Compound & Symmetry & System & Functional & Remark & Result & observed \\
\hline
trigonal InSiTe3 & No. 162 & - & DFT (LDA) & - & ΔE_f -0.18 eV per atom & - \\
tetragonal Nb3S2 & No. 139 & - & PBEsol+DMFT & - & largest long-lived d-shell local moment in the paramagnetic state 0.093 μ_B; maximum short-time (τ = 0) d-shell moment 1.693 μ_B; quasiparticle mass enhancement 1.097 & - \\
cubic ordered ScAl0.5In0.5 & No. 225 & - & DFT-r2SCAN & - & a-axis lattice constant 6.932 Å; density 4.620 g/cc; mean nearest-neighbour distance 3.002 Å & - \\
cubic CrMnCoSi & No. 216 & - & PBEsol+DMFT & - & largest long-lived d-shell local moment in the paramagnetic state 2.338 μ_B; maximum short-time (τ = 0) d-shell moment 2.791 μ_B & - \\
tetragonal Cs2CrF5 & No. 123 & - & DFT-PBEsol & - & polycrystalline transverse sound velocity 1.914 km s⁻¹; Debye temperature from elastic constants 229.6 K & - \\
tetragonal ruthenium tetraoxide (RuO4) & No. 121 & pressure: 6 GPa & rVV10 & - & frequency of the lowest Γ-point optical mode (negative values denote imaginary frequencies) 161.2 cm-1 & - \\
tetragonal ZrAgGe2 & No. 129 & - & r2SCAN+D3(BJ)+SOC & - & average volume per atom 17.7 Å3/atom & - \\
BaTiV2O8 & P-3m1 & - & DFT-HSE06 & - & average volume per atom 15.5 Å3/atom & - \\
LaScSe2 & P4/mmm & - & DFT-r2SCAN & - & ΔE_f -1.89 eV per atom & - \\
InB3P2As2 & P3m1 & - & DFT-r2SCAN & without LO-TO splitting & highest phonon wavenumber at q = 0 (without LO–TO splitting) 771 cm-1 & - \\
rhombohedral tin monotelluride (SnTe) & No. 166 & (0001) in-plane biaxial strain of +0.75% & DFT-HSE06 & - & computed bandgap 0.00 eV & unstrained SnTe (Fm-3m): band gap 0.3 eV (0 K) \\
trigonal elemental selenium & No. 152 & (0001) in-plane biaxial strain of +3% & PET-OMat-S+D3(BJ) (machine-learned potential) & - & κ_l,avg (300 K) 1.952 W/m-K; 300 K lattice thermal conductivity (LTC) transverse to the c axis 1.005 W/m-K; c-axis lattice thermal conductivity at 300 K 3.845 W/m-K; mean phonon thermal conductivity κ_ph at 300 K, excluding phonon-isotope scattering 1.989 W/m-K & unstrained Se (gray (trigonal), P3121): thermal conductivity 1.37 W/(m K) (in the basal plane, 273 K); unstrained Se (gray, P3121): thermal conductivity 4.52 W/(m K) (along c, 300 K); unstrained Se (hexagonal, P3121): thermal conductivity 2.04 W/(m K) (298 K) \\
cubic YZr3N4 & No. 221 & - & DFT-PBEsol & without LO-TO splitting & highest phonon wavenumber at q = 0 (without LO–TO splitting) 556 cm-1 & - \\
rhombohedral CdAs2PbO6 & No. 146 & - & DFT-r2SCAN & - & conduction-band effective mass 0.56 m_0 & - \\
Cu2CdSiS2TeSe & P1 & - & MS2 & doubtful: it includes the strain energy of another functional's geometry & ΔE_f -0.33 eV per atom & - \\
orthorhombic Pb4CdTe5 & No. 71 & - & r2SCAN+rVV10 & doubtful: it includes the strain energy of another functional's geometry & ΔE_f -0.46 eV per atom & - \\
trigonal HfZrPtSe6 & No. 156 & (0001) in-plane biaxial strain of -0.5% & r2SCAN+rVV10 & without LO-TO splitting & highest phonon wavenumber at q = 0 (without LO–TO splitting) 270 cm-1 & - \\
cubic magnesium fluorozirconate & - & - & evGW@r2SCAN & - & computed minimum vertical band gap 12.72 eV & - \\
HgZn3SeTe3 & R3m & - & evGW0@r2SCAN & - & computed minimum vertical band gap 0.822 eV & - \\
tetragonal CdInAlSe4 & No. 82 & - & DFT-PBEsol & - & Debye temperature from elastic constants 201.0 K & - \\
tetragonal RbCuO & No. 139 & - & DFT-PBEsol & - & frequency of the lowest Γ-point optical mode (negative values denote imaginary frequencies) 48.70 cm-1; κ_l,avg (300 K) 1.715 W/m-K; 300 K lattice thermal conductivity (LTC) transverse to the c axis 1.700 W/m-K; c-axis lattice thermal conductivity at 300 K 1.745 W/m-K; mean phonon thermal conductivity κ_ph at 300 K, excluding phonon-isotope scattering 1.719 W/m-K & - \\
orthorhombic HfVW2 & No. 65 & - & MACE-MPA-0 (machine-learned potential) & - & average volume per atom 16.8 Å3/atom & - \\
tetragonal Cu2InBS4 & No. 82 & - & DD-r2SCANH & - & computed bandgap 2.51 eV & - \\
AgGeNO & Pmmn & - & DFT-PBEsol & - & frequency of the lowest Γ-point optical mode (negative values denote imaginary frequencies) 45.32 cm-1 & - \\
tetragonal ordered Mg0.8Zn0.2Se & No. 87 & - & r2SCAN+D3(BJ) & without LO-TO splitting & highest phonon wavenumber at q = 0 (without LO–TO splitting) 244 cm-1 & - \\
HfSnS3Se & Cm & on the lattice of HfPtS3Se & HSE06+D3(BJ) & - & computed bandgap 0.86 eV & - \\
tetragonal HfGaSe & No. 129 & - & DFT-r2SCAN & - & computed bandgap 0.00 eV & - \\
monoclinic aluminum orthoniobate & - & uniaxially strained by +3% along [010], zero transverse strain & DFT-r2SCAN & - & mean nearest-neighbour distance 1.868 Å; d_max from O to its first coordination shell 2.163 Å & - \\
B2PSb & R3m & - & DFT-HSE06 & - & computed bandgap 0.95 eV & - \\
CrB-type yttrium monosilicide & - & - & HISS & - & average volume per atom 21.4 Å3/atom & - \\
tetragonal RbLiMgSe2 & No. 119 & - & DFT-PBEsol & - & c13 14.31 GPa; c33 42.18 GPa; c44 8.51 GPa; Voigt-Reuss-Hill Poisson ratio ν_VRH 0.271; isotropic aggregate V_P 3.514 km s⁻¹; polycrystalline transverse sound velocity 1.969 km s⁻¹ & - \\
tetragonal ordered InP0.4Sb0.6 & No. 119 & - & DFT-HSE06 & - & computed bandgap 0.34 eV & - \\